Calculated properties

a-SiO₂ with an OH site density of 4.1 sites/nm², reaction O-H* + Ru(EtCp)2 → O-Ru(EtCp)* + EtCpH (Ru(EtCp)2 = bis(ethylcyclopentadienyl)ruthenium) at a full inhibitor layer of trimethoxy(phenyl)silane (bound by SiPh(OMe)3 + H* → SiC8H11O2* + CH4O; 2.1 per nm²), less one molecule per cell,, in-plane cell area 1.45 nm², pressure of the gas 10 Pa
functional: transition-state theory on HSE06-D3(BJ)//r²SCAN+rVV10
remark: not checked against measurements; one patch of a glass that a learned potential made; the reference layer relaxed to a lower form; the slab has a lower form; with estimated vibrations
Arrhenius activation energy of the reaction from the adsorbed state (250 °C): 2.09 eV
log10 of the rate constant of the reaction from the adsorbed state in s⁻¹ (250 °C): -7.3
log10 of the reverse rate constant in s⁻¹ (250 °C): 7.3
Arrhenius activation energy of desorption of the gaseous product (250 °C): 1.56 eV
log10 of the rate constant of desorption of the gaseous product in s⁻¹ (250 °C): 0.9
log10 of the forward rate per site in s⁻¹, ignoring the reverse reaction (250 °C): -12.4